Calculated properties

r2SCAN+rVV10 predicts that the band of the umbrella of SiH3 bonded to O (mixed with the O-Si stretch of SiH3 bonded to O; the lower in wavenumber of 2 such; one mode per cell) at the reacting site after the step Hf-O-H* + SiH3(NiPr2) → Hf-O-SiH3* + HNiPr2 (earlier: HfCl4 binds at O-H and loses Cl as HCl, then H2O replaces the grafted group's Cl with OH, releasing HCl (three times)) on α-cristobalite SiO2(101) with 4.9 single silanols per nm² (1.6 nm² cell) (remark: not checked against measurements; the product may have lower forms) has an IR intensity per cell with the field normal to the surface of 580 km/mol.

RPBE on rescaled r2SCAN geometries gives the Ti-H pair (Ti on Mo's site and interstitial H) in Mo (space group Im-3m) (108-site supercell, 1.83 Å apart, sharing 2 host neighbours, H beside 3 Mo) (remark: not checked against measurements) a binding energy Eb (positive values indicate an attractive interaction) of 0.212 eV.

LAK on r2SCAN geometries gives an H atom (of a hydroxyl; nearest O at 1.005 and 1.69 Å; its O has Ga at 1.90 Å (which has 4 O), Zn at 2.08 Å (4 O), Zn at 2.18 Å (4 O)) at interstitial H (charge -1; as a hydroxyl; nearest metals Ga at 2.3 Å, Zn at 2.4 Å, Zn at 2.7 Å, Zn at 2.8 Å and In at 3.0 Å) in amorphous oxide with a metal composition of In:Ga:Zn = 1:3:6 (remark: such values missed their lab check, which had only other elements; a learned potential made the glass; metals trap two of the electrons, and in HSE06 such forms are almost never as stable as charge +1) a nuclear quadrupole coupling constant C_Q of ²H of 0.183 MHz and an asymmetry parameter η of the electric field gradient tensor of 0.09.

rev-vdW-DF2 predicts that the cyclo-C(CH)CHCHCHCH adsorption structure on Ir(111) has a net Bader charge of the adsorbate of -0.28 e, an adsorption-induced work function change at a coverage of one adsorbate per 1.03 nm² of -1.15 eV and a highest harmonic wavenumber of the adsorbate of 3107 cm⁻¹.

r2SCAN+rVV10 predicts that the reaction Si-N + NH3 → Si-NH2 + H-N of one molecule with one Si-N bond in amorphous Si2N2O (at one 1.79 Å bond picked for a low transition state, with the attacked Si bonded to 4 N, and the leaving N to 3 Si at angles of 93° and 156° to the bond, at the transition state) (remark: a learned potential made the glass) has a net atomic charge on the attacked Si (Bader) of 3.09 e, an AIM charge on the departing nitrogen atom of -2.18 e, a net Bader charge on the reacting molecule's N of -1.54 e and a partial charge (Bader) on the transferred H of 0.52 e.

RPBE ΔSCF on r2SCAN+rVV10 geometries gives a C atom (in CO; bonded to O, and to 3 Cu of the surface) of reacted Fe(CO)5 (split into C4FeO4 (on Cu) and CO (on Cu)) on clean Cu(111) (coverage 1.14 × 10¹⁴ cm⁻²) (remark: not checked against measurements; other products may be lower) a core-level C 1s binding-energy shift (relative to C bonded to O and Fe in gaseous Fe(CO)5, the mean over its unlike such atoms, after adding the adsorbate-free surface's work function) of -3.45 eV.

r2SCAN on HSE06 geometries gives a Ti-on-Hf substitution in monoclinic hafnium oxide (space group P21/c, #14) (charge +1, spin 1/2, about C1 symmetry, nucleus: O with 3 Hf at 2.03 to 2.18 Å, 2.76 Å from the atom with the most spin) a net unpaired spin inside the atomic Voronoi polyhedron of 0.053 electrons.

r2SCAN with HSE06 band edges predicts that Hf on Al's site in zinc-blende AlAs (space group F-43m) (remark: a further charge may be stable; this method missed its lab check) has a highest stable charge state of 1 e and a minimum stable charge q_min of 0.00 e.